BiSbSe₂Te [No. 160], free-standing 2D crystal, 1L nanosheet by PBE+D3(BJ) => energy of cleavage 0.43 J/m²
1T-platinum diselenide [No. 164], free-standing 2D crystal, 2L by DFT-LDA (remark: doubtful: it includes the strain energy of another functional's geometry) => energy of cleavage 0.52 J/m²
TiPtSe2Te2 [Pm], sheet, 2 layers by r2SCAN+D3(BJ) => energy of cleavage 0.45 J/m²
Ga₄TeSe₃ [No. 8], free-standing 2D crystal, 2L by PBE+D3(BJ) => energy of cleavage 0.31 J/m²
WSSe [No. 8], free-standing 2D crystal, 2L by DFT-LDA => energy of cleavage 0.28 J/m²
ScSbSeTe₂ [No. 160], free-standing 2D crystal, 1L nanosheet by PBE+D3(BJ) => energy of cleavage 0.60 J/m²
In2SeS [R3m], sheet, 2 layers by SevenNet-0+D3(BJ) (machine-learned potential) => energy of cleavage 0.31 J/m²
1T-titanium diselenide [No. 164], free-standing 2D crystal, 1L nanosheet by DFT-LDA => energy of cleavage 0.30 J/m²
3R-WS2 [R3m], sheet, 2 layers by optB88-vdW => energy of cleavage 0.43 J/m²
SnZrS₄ [No. 12], free-standing 2D crystal, 2L by DFT-LDA => energy of cleavage 0.27 J/m²
Pt₂SSe₃ [No. 8], free-standing 2D crystal, 2L by r2SCAN+D3(BJ) => energy of cleavage 0.46 J/m²
TiHf₃S₈ [No. 10], free-standing 2D crystal, 2L by PBE+D3(BJ) => energy of cleavage 0.44 J/m²